{"formula": "GaN channel with an a-Al0.8B0.2N dielectric", "xc": "r2SCAN", "remark": "a learned potential made the glass", "insulator density [g/cm³]": 2.73, "insulator's optical permittivity": 4.05}
{"formula": "amorphous Al0.8Y0.2O1.5 on GaN", "xc": "r2SCAN", "remark": "a learned potential made the glass", "insulator density [g/cm³]": 3.51, "insulator's optical permittivity": 2.94}
{"formula": "GaN channel with an a-HfTiO4 dielectric", "xc": "r2SCAN", "remark": "a learned potential made the glass", "insulator density [g/cm³]": 6.18, "insulator's optical permittivity": 4.40}
{"formula": "GaN channel with an a-Si0.9Sc0.1O1.95 dielectric", "xc": "r2SCAN", "remark": "a learned potential made the glass", "insulator density [g/cm³]": 2.34, "insulator's optical permittivity": 2.26}
{"formula": "4H-SiC channel with an a-B0.7Ge0.3O1.65 dielectric", "xc": "r2SCAN", "remark": "a learned potential made the glass", "insulator density [g/cm³]": 2.29, "insulator's optical permittivity": 2.13}
{"formula": "amorphous Ba2La2O5 on 4H-SiC", "xc": "r2SCAN", "remark": "a learned potential made the glass", "insulator density [g/cm³]": 5.27, "insulator's optical permittivity": 3.67}
{"formula": "amorphous Ta2O5 on GaN", "xc": "r2SCAN", "remark": "a learned potential made the glass", "insulator density [g/cm³]": 6.86, "insulator's optical permittivity": 3.91}
{"formula": "amorphous Ta0.7Si0.3O2.35 on GaN", "xc": "r2SCAN", "remark": "a learned potential made the glass", "insulator density [g/cm³]": 5.44, "insulator's optical permittivity": 3.29}
{"formula": "GaN channel with an a-Al0.7Ti0.3O1.65 dielectric", "xc": "r2SCAN", "remark": "a learned potential made the glass", "insulator density [g/cm³]": 3.06, "insulator's optical permittivity": 3.24}
{"formula": "GaN channel with an a-Tm0.7Si0.3O1.65 dielectric", "xc": "r2SCAN", "remark": "a learned potential made the glass", "insulator density [g/cm³]": 6.97, "insulator's optical permittivity": 3.22}
{"formula": "GaN channel with an a-Zn0.6Sn0.4O1.4 dielectric", "xc": "r2SCAN", "remark": "a learned potential made the glass", "insulator density [g/cm³]": 5.93, "insulator's optical permittivity": 4.16}
{"formula": "GaN channel with an a-AlPrO3 dielectric", "xc": "r2SCAN", "remark": "a learned potential made the glass", "insulator density [g/cm³]": 4.97, "insulator's optical permittivity": 3.45}
{"formula": "4H-SiC channel with an a-Y2Zr2O7 dielectric", "xc": "r2SCAN", "remark": "a learned potential made the glass", "insulator density [g/cm³]": 5.11, "insulator's optical permittivity": 4.06}
{"formula": "4H-SiC channel with an a-Si0.9Ca0.1O1.9 dielectric", "xc": "r2SCAN", "remark": "a learned potential made the glass", "insulator density [g/cm³]": 2.31, "insulator's optical permittivity": 2.21}
{"formula": "GaN channel with an a-Al0.9Mg0.1O1.05N0.26 dielectric", "xc": "r2SCAN", "remark": "a learned potential made the glass", "insulator density [g/cm³]": 2.85, "insulator's optical permittivity": 2.92}
{"formula": "GaN channel with an a-Y0.8Sm0.2O1.5 dielectric", "xc": "r2SCAN", "remark": "a learned potential made the glass", "insulator density [g/cm³]": 5.40, "insulator's optical permittivity": 3.84}
{"formula": "GaN channel with an a-MgO dielectric", "xc": "r2SCAN", "remark": "a learned potential made the glass", "insulator density [g/cm³]": 2.91, "insulator's optical permittivity": 2.90}
{"formula": "GaN channel with an a-Hf2La2O7 dielectric", "xc": "r2SCAN", "remark": "a learned potential made the glass", "insulator density [g/cm³]": 7.39, "insulator's optical permittivity": 4.08}
{"formula": "amorphous Mg0.9Zr0.1O1.1 on GaN", "xc": "r2SCAN", "remark": "a learned potential made the glass", "insulator density [g/cm³]": 3.23, "insulator's optical permittivity": 3.06}
{"formula": "4H-SiC channel with an a-Hf0.7Si0.3O1.71N0.19 dielectric", "xc": "r2SCAN", "remark": "a learned potential made the glass", "insulator density [g/cm³]": 6.62, "insulator's optical permittivity": 3.49}
{"formula": "amorphous In2O3 on GaN", "xc": "r2SCAN", "remark": "a learned potential made the glass", "insulator density [g/cm³]": 6.76, "insulator's optical permittivity": 4.66}
{"formula": "GaN channel with an a-Al0.6Si0.4O1.03N0.44 dielectric", "xc": "r2SCAN", "remark": "a learned potential made the glass", "insulator density [g/cm³]": 2.58, "insulator's optical permittivity": 2.73}
{"formula": "GaN channel with an a-Sc0.6Si0.4O1.46N0.16 dielectric", "xc": "r2SCAN", "remark": "a learned potential made the glass", "insulator density [g/cm³]": 2.98, "insulator's optical permittivity": 3.27}
{"formula": "GaN channel with an a-Hf0.7Mg0.3O1.7 dielectric", "xc": "r2SCAN", "remark": "a learned potential made the glass", "insulator density [g/cm³]": 8.00, "insulator's optical permittivity": 3.91}
{"formula": "4H-SiC channel with an a-Al0.6Ta0.4O1.9 dielectric", "xc": "r2SCAN", "remark": "a learned potential made the glass", "insulator density [g/cm³]": 4.99, "insulator's optical permittivity": 3.12}
{"formula": "GaN channel with an a-Y0.8Al0.2O1.5 dielectric", "xc": "r2SCAN", "remark": "a learned potential made the glass", "insulator density [g/cm³]": 4.63, "insulator's optical permittivity": 3.57}
{"formula": "4H-SiC channel with an a-Hf0.8Zr0.2O2 dielectric", "xc": "r2SCAN", "remark": "a learned potential made the glass", "insulator density [g/cm³]": 8.29, "insulator's optical permittivity": 4.25}
{"formula": "4H-SiC channel with an a-Hf0.9Mg0.1O1.16N0.5 dielectric", "xc": "r2SCAN", "remark": "a learned potential made the glass", "insulator density [g/cm³]": 9.13, "insulator's optical permittivity": 4.95}